Calculated properties

When the etch step (*O)2Si(OH)2 + H2O(g) → (*O)Si(OH)3 + *OH (H2O breaking the Si-O back bond, with a neighbouring group of the surface as the proton's relay; once the site has reacted with 1 H2O) on (101) face of α-cristobalite SiO2 carrying 4.9 NH2 per nm² (1.63 nm² surface cell) is calculated with HSE06-D3(BJ)//r2SCAN+rVV10 (remark: the surface is metastable, as it has a lower form), the computed electronic band gap of the thin slab prior to the step, with surface states included is 6.26 eV, the vacuum-referenced highest occupied eigenvalue of the slab prior to the step is -7.06 eV, the slab LUMO energy vs. vacuum before the reaction step is -0.81 eV and the computed thin-slab band gap including surface states with the products adsorbed is 6.29 eV. When the etch step FNO(g) → F (held as an anion, near the surface but with no covalent bond to it) + NO (near the surface, with no covalent bond to it), with none of the surface's bonds parted, where the NO is held as a cation (the first reaction of FNO near the Si-Si back bond of (*Si)2(*SiCl)SiCl) on dimerized Si(100)-(2×1) with one terminal Si-Cl bond per dimer atom (1.18 nm² surface cell) is calculated with HSE06-D3(BJ)//r2SCAN+rVV10 (remark: its k-points omit Γ, so the gap may be too wide), the computed electronic band gap of the thin slab prior to the step, with surface states included is 1.95 eV, the vacuum-referenced highest occupied eigenvalue of the slab prior to the step is -6.55 eV, the slab LUMO energy vs. vacuum before the reaction step is -4.60 eV and the computed thin-slab band gap including surface states with the products adsorbed is 1.16 eV. We ran HSE06-D3(BJ)//r2SCAN+rVV10 on the reaction N-H* + GeMe4 → N-GeMe3* + CH4 (first ligand exchange) on (0001)-oriented beta-Si3N4 with surface concentrations of 6.0 NH2/nm2 and 6.0 NH/nm2 (1.50 nm² supercell) and found that its computed thin-slab band gap with surface states for the starting surface is 4.14 eV, its position of the slab's highest filled level on the vacuum scale prior to the reaction step is -4.87 eV, its energy of the slab's lowest unoccupied state relative to the vacuum level before reaction is -0.73 eV, its computed transition-state bandgap of the thin slab with surface states included is 3.62 eV, its computed band gap of the thin slab after the reaction step (surface states included, any gas-phase product removed) is 4.18 eV and its E_HOMO (slab, vs. vacuum, after reaction, any gas product removed) is -4.92 eV. When the etch step (*Si)SiCl3 + *Ge-Cl → *Si-*Ge + SiCl4(g), where the two that stay were already bonded before the step (SiCl4 leaving, with a neighbour's Cl; once the site has reacted with 2 HCl) on (100) surface of Si0.5Ge0.5 in the 2×1 reconstruction with one Cl at each end of every dimer (at the Si initially coordinated to three Cl (2.04, 2.04, 2.04 Å) and one Si (2.38 Å), cleavage of its 2.38 Å bond, 1.22 nm² surface cell) is calculated with HSE06-D3(BJ)//r2SCAN+rVV10 (remark: includes the strain of a crowded layer; its k-points omit Γ, so the gap may be too wide; may include the relief of strain in an etched pit; one random arrangement of the alloy), the computed thin-slab band gap including surface states after the reaction step and removal of any gaseous product is 1.52 eV, the highest occupied eigenvalue of the reacted slab, referenced to the vacuum level, with no gas-phase products present is -6.48 eV and the bottom of the slab's unoccupied states relative to vacuum at the end of the step, with any evolved gas removed is -4.96 eV. When the etch step (*Ge)GeH3 → *GeH + GeH2(g) (GeH2 leaving; once the site has reacted with 2 H2) on Ge(110), with one H on each top Ge atom (1.36 nm² cell) is calculated with HSE06-D3(BJ)//r2SCAN+rVV10 (remark: its k-points omit Γ, so the gap may be too wide), the computed electronic band gap of the thin slab prior to the step, with surface states included is 2.48 eV, the vacuum-referenced highest occupied eigenvalue of the slab prior to the step is -5.16 eV and the slab LUMO energy vs. vacuum before the reaction step is -2.68 eV.